Calculated properties

[r2SCAN on HSE06 geometries] monoclinic ZrO2, nearest-neighbor Cl_O–Sc_Zr pair, charge -1, spin 1/2, on the O site with 3 Zr at a mean 2.09 Å, about C1 symmetry, nucleus: Zr with 7 O at 2.05 to 2.30 Å, 3.29 Å from the atom with the most spin (remark: not checked against measurements): ⁹¹Zr quadrupole coupling constant C_Q = -21.1 MHz
[PBEsol (partly with r2SCAN force constants) + T-matrix and Boltzmann transport] InP, K_In, charge -2, K relaxed off the site, no free-carrier scattering, 1e20 defects/cm³ (remark: the same calculation in r2SCAN missed its lab check on dopants that give free carriers; the defect's scattering is probably a little low): mean defect-induced phonon scattering rate at 0.5 THz = 0.41 ns⁻¹, mean defect-induced phonon scattering rate at 1 THz = 18 ns⁻¹, mean defect-induced phonon scattering rate at 1.5 THz = 110 ns⁻¹, mean defect-induced phonon scattering rate at 2 THz = 76 ns⁻¹, mean defect-induced phonon scattering rate at 3 THz = 180 ns⁻¹
[rev-vdW-DF2] SiH3SiH2SiH2 adsorbed on Si-terminated IrSi(011) (axes b < a < c) precovered with 7.6 Si per nm², 1.57 nm² cell (remark: this method missed its lab check on clean surfaces): formation energy with SiH4(g) and H2(g) as reference states = -0.94 eV
[DFT (r2SCAN)] wurtzite GaN (P63mc), Fe on Ga's site next to interstitial N, net spin 4 μB at charge 0 and 3 μB at charge -1 (remark: this method missed its lab check): (0/-1) acceptor level above the valence band = 2.29 eV, (0/-1) acceptor level below the conduction band = 0.08 eV
[CCSD(T)//ωB97X-D3(BJ)] gas-phase ion-pair formation e⁻ + SiCl(OMe)3 → SiCl(OMe)2⁻ + OCH3⁺ (rearranged) + e⁻ (remark: not checked against measurements): thermochemical threshold E_th(0 K) = 10.43 eV
[HSE06 ΔSCF on r2SCAN geometries] 4H-SiC, Be_C, 4H polytype, charge -2, on the C site with 4 Si at 1.89 Å, atom: Be with 4 Si at 1.95 Å, part of the defect (remark: such values missed their lab check, which had only other elements; metastable, as the same atoms form a lower defect): Be 1s core-level binding energy shift relative to substitutional Be on the Si site in charge state -2 = -4.15 eV
[ωB97X-D3(BJ)] the gas-phase protolysis SiHCl3 + CH3CH2OH → SiCl3OCH2CH3 + H2: entropy change of the reaction at 298 K and 1 bar = -45.3 J/(mol K), reaction zero-point energy change ΔE_ZPE = -18.8 kJ/mol
[ωB97X-D3(BJ)] transition state for the gas-phase protolysis reaction SiHF(CH3)2 + HF → SiHF2CH3 + CH4, singlet path: breaking Si–C bond length = 2.10 Å, bond order (Mayer) of the Si–C bond undergoing cleavage = 0.68, breaking H–F bond length = 1.23 Å, bond order (Mayer) of the H–F bond undergoing cleavage = 0.35, Si-F distance (forming bond) = 1.97 Å, Mayer bond order of the forming Si-F bond = 0.50
[DD-r2SCAN] AlN, nearest-neighbor Be_Al–V_Al pair, in its lowest form at each charge (remark: the spin is unsure; not checked against measurements): lowest eigenvalue of the elastic dipole tensor in charge state 0 (positive for lattice expansion) = 1.4 eV, second-largest principal component of the elastic dipole tensor for charge state 0 (positive if the defect expands the lattice) = 1.5 eV, largest principal value of the elastic dipole tensor in charge state 0 (positive for lattice expansion) = 4.7 eV
[DFT (r2SCAN)] amorphous mixed oxide of indium, gallium and zinc in the atomic proportions 1:1:2, O atom (bonded to 2 Ga and 1 Zn; 2.78 Å from the defect) at an O vacancy holding two H (charge 0; as two H on metals; the missing O was bonded to 1 Ga and 2 Zn; nearest metals Ga at 1.9 Å, Zn at 1.9 Å, Zn at 2.1 Å, Zn at 3.1 Å and Ga at 3.3 Å) (remark: such values missed their lab check; a learned potential made the glass): nuclear quadrupole coupling constant C_Q of ¹⁷O = 5.49 MHz, electric field gradient asymmetry parameter = 0.32
[r2SCAN ΔSCF on r2SCAN+rVV10 geometries] amorphous SiO2 with 4.1 OH per nm², surface O atom (bonded to Si, and to Sn of the adsorbate; 0.3 Å below the adsorbate-free surface's top heavy atom; one of 2 alike) beside the adsorbed product of the step O-H* + O-SnBr3* → (O)2SnBr2* + HBr (earlier: SnBr4 binds at O-H and loses Br as HBr), coverage 0.69 per nm² (remark: its lab check passed, but had no case like this; one small patch, and a learned potential made the glass; the surface is metastable, as it has a lower form; the product may have lower forms): O 1s binding energy (referenced to the vacuum level of the adsorbate-free surface, calibrated to one measured line) = 537.67 eV, O 1s binding energy shift relative to the substrate peak = -0.54 eV, ΔBE_initial(O 1s) vs. substrate peak = 0.05 eV, final-state (screening) contribution to the O 1s binding energy shift from the substrate line = -0.59 eV
[DFT (r2SCAN)] amorphous mixed oxide of indium, gallium and zinc in the atomic proportions 2:1:3, O atom (bonded to 4 In; 3.87 Å from the defect) at an O vacancy holding one H (charge -1; as H on metal; the missing O was bonded to 3 In and 1 Zn; nearest metals In at 2.0 Å, Zn at 2.4 Å, In at 2.4 Å, In at 2.5 Å and Zn at 2.9 Å) (remark: not checked against measurements; a learned potential made the glass; metals trap two of the electrons, and in HSE06 such forms are almost never as stable as charge +1; includes a lasting rearrangement of the glass; without the cell's charged background, about 0.2 eV higher per unit of positive charge; with the core hole its sign may differ): initial-state contribution to the O 1s binding energy shift from the average over O atoms in the defect-free film = 0.17 eV, ΔE_B(O 1s, initial state) with respect to the same site in the defect-free cell = 0.11 eV
[r2SCAN+rVV10] EtSH adsorbed on Pt(111), with a quarter layer of O in fcc hollows (2×2), coverage 0.94 per nm², intact: energy cost of deforming the surface to its adsorbed geometry = 0.14 eV, deformation energy of the adsorbate = 0.05 eV, interaction energy of the deformed adsorbate and surface = -1.82 eV, E_c^nl contribution to E_ads = -0.44 eV
[DFT (PBEsol)] a single Co adatom on Cu(100) with Bi in a quarter of its top layer (remark: not checked against measurements; the adatom is metastable, as it's lower once it enters or rearranges the surface; the added element's arrangement is assumed): activation energy for adatom hopping along the easiest direction = 0.531 eV, energy barrier for the exchange mechanism with a surface atom = 0.118 eV
[DD-PBE0 on r2SCAN geometries] titanium interstitial in hydrogenated SiCN glass, 39 at.% hydrogen, Fermi level at mid-gap (remark: not checked against measurements; the glass is a bond-switching model; no lower charge was tried): preferred charge state = 1 e
[DFT (r2SCAN)] a-InGaO (In:Ga = 1:1), Ga atom (bonded to 4 O; 3.81 Å from the defect) at an O vacancy (charge 0; the missing O was bonded to 2 In and 1 Ga; nearest metals Ga at 1.6 Å, In at 2.0 Å, In at 2.3 Å, In at 3.6 Å and In at 3.7 Å) (remark: such values missed their lab check; a learned potential made the glass; the sign means little, as η is near 1): ⁷¹Ga quadrupolar coupling constant C_Q = -18.4 MHz, electric field gradient asymmetry parameter = 0.90
[PBEsol ΔSCF on r2SCAN+rVV10 geometries] clean Ru(0001), C atom (bonded to H and 2 C, and to Ru of the surface; one of 4 alike) of intact adsorbed NiCp2, coverage 0.99 per nm² (remark: not checked against measurements; partly dissociated, with a bond stretched by over 18%): shift in C 1s core ionisation energy (binding energy plus adsorbate-free surface work function) relative to carbon attached to 4 H in CH4 gas = -1.66 eV
[RPBE//r2SCAN+rVV10] Ge(111) with a full layer of H, one on each top Ge atom, etch step Br2(g) → Br (on a further Ge and a further Ge) + Br (on a further H), with the surface's Ge-Ge and Ge-H parted, which frees HBr (the first reaction of Br2 near the Ge-Ge back bond of (*Ge)GeBr3; once the site has reacted with 2 HBr), 1.25 nm² cell (remark: not checked against measurements): pre-reaction adsorption energy, negative for a bound state = 0.11 eV, reaction energy from the separated reactants to the product = 0.83 eV
[HISS] interstitial O near the amorphous Al2O3/β-Ga2O3(-201) interface, 3.1 Å into the amorphous Al2O3 from interface 1, bonded to 2 Al + 1 O at charge +2, bonded to 3 Al at charge -2 (remark: one site in one model; shallow levels aren't counted; its depth differs with its charge): stable charge with the Fermi level at the VBM of β-Ga2O3 = 2 e, stable charge state at E_F = CBM of β-Ga2O3 = -2 e
[r2SCAN ΔSCF on HSE06 geometries] Al0.25Ga0.75N with Si3N4 films on its polar faces, Si atom (bonded to 3 N at 1.77 to 1.86 Å; 0.0 Å from the defect's centre; 5.2 Å into the amorphous Si3N4 from the interface at the N face (000-1) of Al0.25Ga0.75N) at a Si dangling bond (backed by three N) (charge -1; 5.2 Å into the amorphous Si3N4 from the interface at the N face (000-1) of Al0.25Ga0.75N) in a stack (remark: atoms' shifts narrowly missed their lab check; one small model of the interface; the frozen core made Si's shifts 12% too large in test molecules): ΔE_B(Si 2p) referenced to the average line position inside the a-Si3N4 layer without the defect = -2.54 eV
[PBEsol on HSE06 geometries] α-Al2O3, nearest-neighbor Hf_Al–Hf_Al pair, charge -1, spin 1/2, about Ci symmetry, nucleus: Al with 6 O at 1.83 to 1.99 Å, 3.23 Å from the atom with the most spin, mean of 2 alike: aluminum-27 nuclear quadrupole coupling eQV_zz/h = -3.98 MHz, net unpaired spin inside the atomic Voronoi polyhedron = 0.008 electrons
[r2SCAN+rVV10] Si(100)-(2×1), with one NH2 and one H on each dimer, and every NH2 on the same side of the row, band of the scissor of CH2 bonded to C and N (mixed with the antisymmetric deformation of CH3 bonded to C; 2 modes per cell) at the reacting site after the step N-H* + Hf(NEtMe)4 → N-Hf(NEtMe)3* + HNEtMe, 1.2 nm² cell (remark: the product may have lower forms): harmonic vibrational frequency of the band's lowest mode = 1459 cm^-1, harmonic wave number of the uppermost mode in the band = 1464 cm^-1
[r2SCAN+rVV10] a shorted capacitor of polar (Pca21) HfO2 (001) between Co-ended CoSi2(001) electrodes, 8 cation planes thick, fluorite-type CoSi2 strained to fit the film, abrupt single-domain model, polarization counted from cubic fluorite, polarized from bottom to top, with one O moved from the film's outermost layer into the electrode at the bottom interface, one per 52 Å², neutral cell, planes counted from the interface that the polarization points away from (remark: not checked against measurements; the electrode is strained by up to 5.6%): local density of states at the Fermi energy in cation plane 7 = 0.0096 per eV per cation, local density of states at the Fermi energy in cation plane 8 = 0.16 per eV per cation
[r2SCAN+rVV10] a single In adatom on monolayer WSe2 (remark: this method missed its lab check on metal adatoms): E_ad, free-atom reference (negative for exothermic adsorption) = -0.912 eV